DFT results

At the r2SCAN+rVV10 level, F adatom on clean Al(111) (adsorbate density 0.91 nm^-2) (remark: this method missed its lab check) shows an adsorption energy (negative if bound) of -5.12 eV and an energy of adsorption from half an isolated F2 molecule of -4.26 eV.

According to DFT-r2SCAN, an O atom (bonded to 2 In and 1 Ga; 3.20 Å from the defect) at interstitial H (charge -1; as a hydroxyl; nearest metals Zn at 2.6 Å, In at 2.7 Å, In at 2.7 Å, In at 2.8 Å and Zn at 3.0 Å) in amorphous phase of In-Ga-Zn-O with 2:1:2 cation stoichiometry (remark: not checked against measurements; a learned potential made the glass; metals trap two of the electrons, and in HSE06 such forms are almost never as stable as charge +1; includes a lasting rearrangement of the glass; without the cell's charged background, about 0.2 eV higher per unit of positive charge; with the core hole its sign may differ) has an O 1s BE shift (initial state only) vs. mean O BE of the defect-free film of 0.05 eV and a ΔEB(O 1s, initial state) with respect to the same site in the defect-free cell of 0.21 eV.

At the r2SCAN+rVV10 level, a free-standing (010) film of 6 cation layers cut from monoclinic (P21/c) Hf0.5Zr0.5O2 (Hf and Zr in alternate planes, at +1.5% biaxial strain, bare) (remark: not checked against measurements) shows a mean metal–ligand bond distance ⟨d⟩ in metal layer 1 numbered from the surface and averaged over the two faces of 2.098 Å, a mean metal–ligand bond distance ⟨d⟩ in metal layer 2 numbered from the surface and averaged over the two faces of 2.149 Å and a mean metal–ligand bond distance ⟨d⟩ in metal layer 3 numbered from the surface and averaged over the two faces of 2.137 Å.

According to transition-state theory on rev-vdW-DF2//r2SCAN+rVV10, the reaction [C5H7O2]* + Hf(NMe2)4 → NMe2* + [C5H7O2]Hf(NMe2)3* (Hf(NMe2)4 = tetrakis(dimethylamido)hafnium) at a full inhibitor layer of acetylacetone (enol) (bound by Hacac → C5H7O2* + ½ H2; 2.7 per nm²) on Co (0001), bare (at a gas pressure of 10 Pa, in a 1.47 nm² simulation cell) (remark: not checked against measurements; a higher saddle may lie on the way; an unconfirmed saddle; with estimated vibrations) has a log10 k_fwd (k_fwd in s⁻¹, adsorbed reactant) at 250 °C of -16.3.

According to transition-state theory on RPBE//r2SCAN+rVV10, the reaction N-AlMe(OiPr)* + NH3 → N-Al(NH2)(OiPr)* + CH4 (co-reactant's ligand exchange; following N-H* + AlMe2(OiPr) → N-AlMe(OiPr)* + CH4; the grafted Al is bonded to one N and two NH2 of the surface) on β-phase Si3N4(0001) with surface group densities of 6.0 nm⁻² (NH2) and 6.0 nm⁻² (NH) (1.50 nm² supercell) (remark: r2SCAN+rVV10 missed its lab check on barriers; a lower path may exist) has a base-10 logarithm of the per-site rate (s⁻¹, per free site) of barrier crossing from the gas at 1 Torr and 100 °C of -6.5, a base-10 logarithm of the per-site rate (s⁻¹, per free site) of barrier crossing from the gas at 1 Torr and 200 °C of -4.5, a base-10 logarithm of the per-site rate (s⁻¹, per free site) of barrier crossing from the gas at 1 Torr and 300 °C of -3.1 and a base-10 logarithm of the per-site rate (s⁻¹, per free site) of barrier crossing from the gas at 1 Torr and 400 °C of -2.1.

At the B2GP-PLYP-D3(BJ)//ωB97X-D3(BJ) level, the gas-phase ion-pair dissociation e⁻ + CoHCl → CoCl⁺ + H⁻ + e⁻ (remark: not checked against measurements) shows a thermochemical onset at 0 K of 10.81 eV.

At the HSE06-D3(BJ) on r2SCAN+rVV10 geometries level, an isolated CO molecule on unsupported graphene with a V6 pore (one hexagon removed) lined by 6 O atoms in place of C (remark: r2SCAN+rVV10 missed its lab check on the few such cases measured; partly strain, at r2SCAN+rVV10's lattice constant) shows a ΔETS for permeation (vs. free gas) of 0.080 eV and a through-plane migration barrier (physisorbed state → TS) of 0.229 eV.

At the r2SCAN+rVV10 level, a single Ru adatom on the W(110) surface whose outermost layer is one-quarter Ir (remark: the added element's arrangement is assumed) shows a shortest distance to an W atom at the transition state of the lowest-barrier hop of 2.28 Å, a Δz from the clean surface's topmost atom, at the saddle point of the hop with the lowest activation energy of 1.78 Å, a Bader charge at the saddle point for the most favorable hop of -0.27 e and a magnitude of the Hirshfeld atomic spin population N↑ − N↓ of the adatom at the easiest hop's saddle point of 1.09 μ_B.

According to HSE06 on r2SCAN geometries, an additional rhodium atom in the amorphous HfO2 matrix (in the 0 charge state, mean over the most stable site of each cell) (remark: not checked against measurements; a learned potential made the glass; the glass settled further in some cells) has an insertion energy relative to an isolated Rh atom of -2.35 eV.

At the r2SCAN+rVV10 level, the reaction [C6H6N]* + Hf(MeCp)2Me(OMe) → Me* + [C6H6N]Hf(MeCp)2(OMe) (Hf(MeCp)2Me(OMe) = methoxo(methyl)bis(methylcyclopentadienyl)hafnium) at a full inhibitor layer of aniline (bound by aniline + OH* → C6H6N* + H2O; 4.2 per nm²), less one molecule per cell, on amorphous HfO2 with 6.7 OH per 100 Å² of surface (surface cell area 1.19 nm²) (remark: one patch of a glass that a learned potential made) shows a Bader charge of the reacting N atom at the transition state of -1.30 e and a Bader charge of the reacting C atom at the transition state of -0.44 e.

According to ωB97M-V/C-PCM//B3LYP-D4, the aqueous oxidation of the Si-Si bond of SiH3-SiH3 (a cluster model of silicon) by HO2⁻ (multistep oxidation in 1 M etchant with 3 extra explicit solvent waters) (remark: this method missed its lab check) has a ΔG‡ at 25 °C (maximum rise in G from the reactants or any prior minimum) of 42.4 kJ mol⁻¹ and a log10(k_Eyring/s⁻¹) per bond at 25 °C with 1 mol/L etchant of 5.4.

At the B2GP-PLYP-D3(BJ)//ωB97X-D3(BJ) level, the gas-phase dissociative electron attachment e⁻ + GeCl(OMe) → Ge(OMe) + Cl⁻ (remark: not checked against measurements) shows a thermochemical onset at 0 K of 0.77 eV.

At the BEEF-vdW on rev-vdW-DF2 geometries level, an ordered monolayer of the carboxylic acid C13H10O2 (R-COOH → RCOO* + ½ H2, R = biphenyl-4-yl) on bare Mo(110) (remark: not checked against measurements; a small difference, which magnifies errors; at one density or more, a carboxylate has bent over, and binds through its carbon too) shows an incremental reaction energy per added molecule (3.58 → 4.09 nm⁻², negative if exothermic) of -2.2 eV and an incremental reaction energy per added molecule (4.09 → 4.77 nm⁻², negative if exothermic) of -3.2 eV.

According to PBEsol ΔSCF on r2SCAN+rVV10 geometries, a surface Al atom (bonded to 5 O; 1.4 Å below the surface's top heavy atom) of a-Al2O3 functionalized with OH at 7.2 groups/nm² (remark: one small patch, and a learned potential made the glass; the surface is metastable, as it has a lower form; its calibration, in a metal, may not carry over) has an Al 2p3/2 ionization potential (IP, relative to vacuum, aligned to one experimental line) of 79.15 eV.

At the DFT-PBEsol level, the W_Al defect in Al3Nb (I4/mmm) (2b sublattice of Al, Strukturbericht D0_22) (remark: it's magnetic in only some functionals) shows an on-site magnetic moment of the W point defect, component along the net moment of the supercell of 0.00 μ_B.

At the r2SCAN+rVV10 level, the etch step HF(g) → F (on 1 Ga) + H (on 1 O) (HF splitting its H-F bond, starting over Ga and O) on amorphous InGaZnO4 slab with an areal density of 6.9 OH per nm² (1.16 nm² supercell) (remark: one patch of a glass that a learned potential made; the surface is metastable, as it has a lower form) shows a F-H separation at the saddle point (bond broken in the reaction) of 1.07 Å and a lower bound on the barrier's imaginary frequency along the reaction coordinate at the transition state of 207 cm^-1.